r2SCAN meta-GGA run on Ga3Th4La3 in P6_3mc, no. 186 finished: magnetic moment = 0.00 μB/atom
r2SCAN meta-GGA run on NiCo2B2 in Pnnm, no. 58 finished: magnetic moment = 0.00 μB/atom
r2SCAN+rVV10 run on Cd3HgTl2Te5 in Cm, no. 8 finished: magnetic moment = 0.00 μB/atom
r2SCAN meta-GGA run on HfYGe2N5 in Cmcm, no. 63 finished: magnetic moment = 0.00 μB/atom
r2SCAN meta-GGA run on SnIn2Ba2N4 in R-3m, no. 166 finished: magnetic moment = 0.00 μB/atom
r2SCAN meta-GGA run on AlGa3Mo8Ta4B16 in Pmmm, no. 47 finished: magnetic moment = 0.00 μB/atom
r2SCAN meta-GGA run on CrHf4N3 in Pbcm finished: magnetic moment = 0.00 μB/atom
r2SCAN+rVV10 run on SnSb2Te4 in R-3m, no. 166 finished: magnetic moment = 0.00 μB/atom
r2SCAN meta-GGA run on SrFe2S4 in I422 finished: magnetic moment = 0.00 μB/atom
r2SCAN meta-GGA run on Au2GeMoO6 in P3, no. 143 (remark: the magnetic order is undecided) finished: magnetic moment = 0.00 μB/atom
r2SCAN meta-GGA run on NbRuSrBaO6 in P6_3/mmc, no. 194 finished: magnetic moment = 0.00 μB/atom
r2SCAN meta-GGA run on MoZnN2 in R3m, no. 160 finished: magnetic moment = 0.00 μB/atom
r2SCAN+rVV10 run on RbPbCl3 in P63/mmc finished: magnetic moment = 0.00 μB/atom
r2SCAN+U run on SrFeSiO4 in P1 finished: magnetic moment = 0.00 μB/atom
r2SCAN meta-GGA run on Ga2CoCr5 in P4/mmm, no. 123 finished: magnetic moment = 0.35 μB/atom
r2SCAN+U run on FeCoF5 in P-1, no. 2 finished: magnetic moment = 0.00 μB/atom
r2SCAN+rVV10 run on Tl2CuFeGa2Te6 in P-4m2 finished: magnetic moment = 0.00 μB/atom
r2SCANh run on LiIrS2 in P-3m1 finished: magnetic moment = 0.00 μB/atom
r2SCAN meta-GGA run on Li3Mg2Hf2O6N in C2/m finished: magnetic moment = 0.00 μB/atom
r2SCAN meta-GGA run on half-Heusler PtScSb finished: magnetic moment = 0.00 μB/atom
DFT (PBEsol) run on SnZrGe in Cmcm, no. 63 finished: magnetic moment = 0.00 μB/atom
r2SCAN meta-GGA run on Mo4Ti2HfIn2S14 in P2_1, no. 4 (remark: the magnetic order is undecided) finished: magnetic moment = 0.00 μB/atom
r2SCAN meta-GGA run on platinum(III) oxide (Pt2O3) in Cm, no. 8 finished: magnetic moment = 0.00 μB/atom
r2SCAN meta-GGA run on SrZnSn5 in P3m1 finished: magnetic moment = 0.00 μB/atom
r2SCAN+U+rVV10 run on FeBi2O5 in P1, no. 1 (remark: the magnetic order is undecided) finished: magnetic moment = 0.04 μB/atom
r2SCAN meta-GGA run on In2YN3 in P6_3/mcm, no. 193 finished: magnetic moment = 0.00 μB/atom
r2SCAN+rVV10 run on V3CrAg2S8 in R3m, no. 160 finished: magnetic moment = 0.50 μB/atom
r2SCAN+rVV10 run on α-GeSe in Pnma finished: magnetic moment = 0.00 μB/atom
r2SCAN meta-GGA run on V3Hf4Mg4N11 in C2/m, no. 12 finished: magnetic moment = 0.00 μB/atom
r2SCAN meta-GGA run on VTiLaO6 in Pna2_1, no. 33 finished: magnetic moment = 0.00 μB/atom
r2SCAN meta-GGA run on CrTaTi in Cmmm, no. 65 finished: magnetic moment = 0.25 μB/atom
r2SCAN meta-GGA run on B2CO5 in Cmc2_1, no. 36 finished: magnetic moment = 0.00 μB/atom